Computed values

formula & space group & functional & per-atom electron population of the occupied C(2p) states & centroid of the occupied C 2p PDOS (E_VBM = 0) [eV] & per-atom electron population of the occupied H(1s) states & centroid of the occupied H 1s PDOS (E_VBM = 0) [eV] & per-atom electron population of the occupied N(2p) states & centroid of the occupied N 2p PDOS (E_VBM = 0) [eV] \\
\hline
C₃₂H₄₀N₂S₂ & P1̄, no. 2 & r²SCAN+rVV10 & 2.9 & -5.26 & 0.7 & -5.64 & 3.5 & -3.95 \\